Computed values

a freestanding (110)-oriented tetragonal HfO2 (P42/nmc) thin film with a thickness of 2 cation layers (hkl in the 3.6 × 3.6 × 5.2 Å cell setting, O → 2 F substitution at a coverage of 2 per 26 Å² on each surface) was studied in r2SCAN+rVV10 (remark: not checked against measurements; the film left that phase as it relaxed, and what it became depends on the search), where its mean cation–F bond length for 2-coordinate F at the surface equals 2.10 Å, its ⟨q_Bader⟩ of surface F_2c equals -0.74 e, its mean cation–O bond length for 3-coordinate O at the surface equals 2.06 Å and its ⟨q_Bader⟩ of surface O_3c equals -1.28 e.
Within r2SCAN+rVV10, an unsupported (010) nanosheet comprising 6 cationic layers of m-Hf0.5Zr0.5O2 (P21/c) (interleaved Hf and Zr planes, top and bottom surfaces each with 1 HF adsorbed per 27 Å² cell) (remark: not checked against measurements) is found to have a mean cation–F bond length for 2-coordinate F at the surface of 2.11 Å, a ⟨q_Bader⟩ of surface F_2c of -0.75 e, a mean cation–O bond length for 2-coordinate O at the surface of 2.01 Å, a ⟨q_Bader⟩ of surface O_2c of -1.23 e, a mean cation–O bond length for 3-coordinate O at the surface of 2.14 Å and a ⟨q_Bader⟩ of surface O_3c of -1.31 e.